Simulation summary

When Ir on Ni's site in NiSi2 (Fm-3m) is calculated with DFT (PBEsol) (remark: not checked against measurements), the relaxation volume is 5.7 Å³, the slope of the formation energy with tensile biaxial strain in the (001) plane is -32 meV/% and the slope of the formation energy with tensile strain under uniaxial stress along [100] is -9 meV/%.
We ran HSE06 ΔSCF on r²SCAN geometries on a tungsten divacancy (V_{W}–V_{W}) in 2H-WSe2 (P6_3/mmc, no. 194) (2H polytype, at the measured lattice, charge 0, atom: W with 6 Se at 2.47 to 2.55 Å, 3.2 Å from the defect) (remark: such values missed their lab check, which had only other elements) and found that its core-level W 4f binding-energy shift (relative to the perfect crystal) is 0.18 eV.
When HfO2 (Pbcn, SG 60) with titanium at 6.25% of cation sites (lattice-matched to the polar phase's (111) plane under +3% biaxial strain, own minimum-energy orientation, cation disorder from a single Hf30Ti2O64 SQS) is calculated with r²SCAN+rVV10, the effective coordination number of Ti is 5.6, the mean bond length of Ti is 1.966 Å, the effective coordination number of Hf is 5.8, the mean bond length of Hf is 2.085 Å, the effective coordination number of O is 2.9 and the mean bond length of O is 2.075 Å.
When gaseous OsOCl2⁺ (doublet, cation of: dichlorooxoosmium) is calculated with ωB97X-D3(BJ), the Hirshfeld charge on the Os atom is 0.70 e, the Hirshfeld charge on the O atom is -0.02 e, the Hirshfeld charge on each Cl atom is 0.16 e, the Hirshfeld spin population on the Os atom is 0.71, the Hirshfeld spin population on the O atom is -0.07 and the Hirshfeld spin population on each Cl atom is 0.18.
We ran PBEsol on r²SCAN+rVV10 geometries on La dopant on the Ga sublattice at the (21-30)-plane 180° domain wall in wurtzite GaN (kinked IDB*, kink spacing 2½ cells, migrating by kink motion, charge state 0, one defect per 87 Å² of wall) (remark: not checked against measurements) and found that its binding energy to the wall (positive if they attract) is 0.184 eV and its size of its energy difference between the two domains is 0.000 eV.
We ran HISS on N on O's site in amorphous InGaZnO4 of low density (5.53 g/cm³) (at an O site originally bonded to Ga at 1.86 Å, Zn at 1.96 Å, In at 2.11 Å, Fermi level at the conduction band minimum, against ½N2 and ½O2) (remark: a learned potential made the glass; not checked against measurements, and a related check on crystals missed; one site in one model) and found that its formation energy (charge +1) is 6.06 eV and its formation energy (charge -1) is 3.58 eV.
When C randomly substituted for Si in cubic CoSi (P2_13, no. 198) (3.1 defects per 100 lattice sites, i.e. 6% of the Si sublattice) is calculated with r²SCAN on PBEsol geometries, the rough share of the projected density of states at the Fermi level (on Co) is 96 %, the rough share of the projected density of states at the Fermi level (on Si) is 3 % and the rough share of the projected density of states at the Fermi level (on C) is 0.0 %.
When S at the Ru(0001)/TiN(111) coincidence interface with Ti-terminated TiN (interfacial solute density of one atom per 1.01 nm², 16:13 surface cells in coincidence at 13.9°, TiN side strained by 0.3% and 0.3%) is calculated with DFT (PBEsol) (remark: not checked against measurements; an idealized interface, with no sites tried inside the TiN), the segregation energy from a substitutional site in bulk Ru (negative if bound) (most stable site) is -1.88 eV.
We ran r²SCAN+rVV10 on vacancy-compensated La-doped Pca2₁ Hf0.5Zr0.5O2, La on 6.25% of cation sites and vacancies on 1.56% of O sites ((111)-oriented film, ε = 0% (biaxial), one Hf15Zr15La2O63 special quasirandom structure, monodomain, x1 along the long cell axis, x3 along P referenced to fluorite) (remark: not checked against measurements) and found that its piezoelectric constant e33 is -1.48 C/m², its piezoelectric constant e31 is -1.58 C/m², its piezoelectric constant e32 is -1.71 C/m², its piezoelectric constant e15 is -0.29 C/m² and its piezoelectric constant e24 is 0.63 C/m².
When monoclinic (P21/c) ZrO2 with Y on 6.25% of the cation sites, Si on 3.12% of the cation sites and compensating vacancies on 1.56% of the O sites (stress-free, one quasi-random Zr29Y2SiO63 cell) is calculated with DFT (PBEsol) (remark: not checked against measurements), the shortest edge of the pseudocubic cell is 5.151 Å, the middle edge of the pseudocubic cell is 5.198 Å and the longest edge of the pseudocubic cell is 5.334 Å.
We ran HSE06 (partly with r²SCAN force constants) + T-matrix and Boltzmann transport on gallium-site lanthanum (La_{Ga}) in beta-Ga2O3 (neutral defects on octahedrally coordinated Ga sites at 1×10²⁰ cm⁻³) (remark: the same calculation in r2SCAN missed its lab check; the longest shear waves are probably too slow) and found that its mean phonon-defect scattering rate from the mass change alone (1 THz) is 0.086 ns⁻¹.
When cubic Au (Fm-3m, no. 225) (under (111)[11-2] shear, all other stress components relaxed) is calculated with DFT (r2SCAN) (remark: not checked against measurements; so low a stress is rough, and there may be a later peak), the engineering shear strain at the peak stress is 8.8 %.
We ran HSE06 on r²SCAN geometries on slip by 1/6[11-2] on the (111) plane in cubic Ge (Fd-3m, no. 227) (glide-set plane, p-type with a carrier density of 10×10²⁰ cm^-3) (remark: not checked against measurements; the cell has little or no gap) and found that its unstable stacking fault energy (relaxed only along the normal) is 1404 mJ/m² and its fault energy after the whole slip (relaxed only along the normal) is 59.9 mJ/m².
When SiCl2SiCl3* dissociation to SiCl3* and SiCl2* on the silicon-terminated hexagonal MoSi2(10-11) surface is calculated with harmonic transition-state theory on RPBE//rev-vdW-DF2, the log10 of the forward rate constant in s⁻¹ (200 °C) is 7.0, the log10 of the forward rate constant in s⁻¹ (300 °C) is 8.0, the log10 of the forward rate constant in s⁻¹ (400 °C) is 8.6 and the log10 of the backward rate constant in s⁻¹ (300 °C, per site at unit coverages) is 1.3.
When the reaction O-H* + SiCl4 → O-SiCl3* + HCl on a-Al2O3 (7.2 OH/nm²) (lateral cell area 1.11 nm², under 10 Pa of gas) is calculated with transition-state theory on rev-vdW-DF2//r²SCAN+rVV10 (remark: this method missed its lab check on sticking probabilities; a higher saddle may lie on the way; one patch of a glass that a learned potential made; other bonds change too; the slab has a lower form), the log10 of the reverse rate constant in s⁻¹ (250 °C) is 2.9 and the log10 of the reaction probability per collision (250 °C) is -0.7.
When cerium-doped wurtzite Zn0.67Mg0.33O (4.17% of the cation sites) with 4.17% compensating cation vacancies (unstressed, disorder represented by a single Zn28Mg16Ce2O48 quasirandom cell) is calculated with hybrid DFT (HSE06) (remark: this method missed its lab check), the calculated band gap (counting any defect levels) is 3.26 eV.
We ran rev-vdW-DF2 on cyclo[C(CHCH)CHCHCHCHCH]* + O* → cyclo[C(CCH)CHCHCHCHCH]* + OH* on Mo(110) (remark: this method missed its lab check) and found that its activation barrier from the separately adsorbed reactants is 1.89 eV.
When bromine transfer from HfNBr* to the Hf/N-terminated HfN(100) surface to give HfN* and Br* is calculated with harmonic transition-state theory on RPBE//rev-vdW-DF2 (remark: the program warned about an electronic state), the log10 of the forward rate constant in s⁻¹ (200 °C) is 6.9, the log10 of the forward rate constant in s⁻¹ (300 °C) is 7.8, the log10 of the forward rate constant in s⁻¹ (400 °C) is 8.5 and the log10 of the backward rate constant in s⁻¹ (300 °C, per site at unit coverages) is 9.7.
We ran ωB97M-V//r²SCAN+rVV10 on the etch reaction HfF4(s) + Hhfac(g) → HfF3(hfac)(g) + HF(g) of bulk HfF4 (C2/c) (remark: only r2SCAN+rVV10 has a lab check's verdict) and found that its overall reaction energy per atom removed is 2.60 eV.
When the reaction NH2* + NH* → NH3* + N* on Mo/N-terminated β-Mo2N(001) is calculated with harmonic transition-state theory on RPBE//rev-vdW-DF2 (remark: the program warned about an electronic state), the log10 of the backward rate constant in s⁻¹ (300 °C, per site at unit coverages) is 5.3.
When near-interface V_O, SiO2 on the polar faces of GaN (0.7 Å into amorphous SiO2 from interface 1 (Ga face, (0001), of GaN)) is calculated with hybrid DFT (HSE06) (remark: one site in one model; shallow levels aren't counted), the stable charge with the Fermi level at the VBM of GaN is 2 e and the stable charge with the Fermi level at the CBM of GaN is 0.00 e.
We ran DFT (r2SCAN) on interstitial Si in ZrSi2 (Cmcm) (remark: another form has nearly the same energy) and found that its relaxation volume (216-site supercell) is 15.5 Å³, its distance from the defect atom to the nearest Si atom is 2.32 Å and its Bader charge of the Si defect atom is -0.29 e.
When electron-impact ion-pair formation from gas-phase AlOF2 giving AlF2⁺ and O⁻ is calculated with PBE0-D3(BJ)//ωB97X-D3(BJ) (remark: not checked against measurements), the thermochemical threshold energy at 0 K is 11.84 eV.
We ran r²SCAN-D4//ωB97X-D3(BJ) on the gas-phase dissociation InMe2(CH2SiMe3) → InMe2 + CH2SiMe3 (remark: not checked against measurements) and found that its bond dissociation energy at 0 K is 2.50 eV.
When one Ar atom in amorphous AlN is calculated with transition-state theory on r²SCAN+rVV10 (remark: not checked against measurements; a learned potential made the glass; uncertain by an order of magnitude or more; a real film may be far more permeable; in some cells a lower path may be missing, or one of the path's saddles is unconfirmed, so the barrier may be too low), the log10 of the permeability in mol/(m s Pa) (dilute gas, 25 °C, median over 5 cells) is -139.5, the log10 of the permeability in mol/(m s Pa) (dilute gas, 200 °C, median over 5 cells) is -93.2 and the log10 of the permeability in mol/(m s Pa) (dilute gas, 400 °C, median over 5 cells) is -69.8.
We ran transition-state theory on rev-vdW-DF2//r²SCAN+rVV10 on the reaction [C2H2N3]H* + HfCp(NMe2)3 → [C2H2N3]Hf(C5H5)(NMe2)2* + HNMe2 (HfCp(NMe2)3 = (cyclopentadienyl)tris(dimethylamido)hafnium) at a full inhibitor layer of 1,2,4-triazole (bound by triazole → C2H3N3*; 3.8 per nm²) on clean ruthenium (0001) surface (lateral cell area 1.57 nm², under 10 Pa of gas) (remark: not checked against measurements; with estimated vibrations) and found that its log10 of the rate constant of the reaction from the adsorbed state in s⁻¹ (250 °C) is -6.0.
When the gas-phase reaction SiEt3 → SiEt2 + Et is calculated with a collision-limit estimate on ωB97M-V//PBE0-D3(BJ) (remark: not checked against measurements), the log10 of an upper bound on the high-pressure rate constant in s⁻¹ (200 °C) is -6.5, the log10 of an upper bound on the high-pressure rate constant in s⁻¹ (300 °C) is -1.9 and the log10 of an upper bound on the high-pressure rate constant in s⁻¹ (400 °C) is 1.3.
When F on O's site in amorphous In-Ga-Zn oxide (In:Ga:Zn = 4:2:3) (mean over sites, Fermi level at the conduction band minimum, against ½F2 and ½O2) is calculated with HSE06 (relaxed in HSE06) (remark: a learned potential made the glass; not checked against measurements; some of its traps are shallow in r2SCAN, and may ionise in a larger cell), the formation energy (charge -1) is 0.51 eV.
We ran DFT (r2SCAN) on interstitial oxygen adjacent to carbon-site fluorine (O_{i}–F_{C}) in 4H-SiC (4H polytype, charge +1, on the C site with 4 Si at 1.89 Å, atom: O with 2 Si at 1.64 Å and 1 F at 2.07 Å, part of the defect) and found that its Bader charge of O (ground state) is -1.65 e.
When substitutional P on the N site at the (10-10) IDB* in hexagonal InN (P6_3mc, no. 186) (charge state 0) is calculated with DFT (r2SCAN) (remark: not checked against measurements), the segregation energy (on the site nearest the fault plane, negative if bound) is 0.112 eV and the segregation energy (on the lowest site near the fault, negative if bound) is -0.008 eV.
When the gas-phase dissociation MoF5(SH)⁺ (rearranged) → MoF5⁺ + SH is calculated with ωB97M-V//ωB97X-D3(BJ) (remark: not checked against measurements), the dissociation energy at 0 K is 1.55 eV.
We ran DD-r²SCAN on F on O's site next to N on O's site in HfZrO4 (Pc) (an ordered alloy, in its lowest form at each charge) (remark: not checked against measurements) and found that its lowest principal value of the elastic dipole (positive if it expands the crystal) (charge +2, Fermi level at the valence band top) is 4.2 eV, its middle principal value of the elastic dipole (positive if it expands the crystal) (charge +2, Fermi level at the valence band top) is 7.9 eV and its highest principal value of the elastic dipole (positive if it expands the crystal) (charge +2, Fermi level at the valence band top) is 11.2 eV.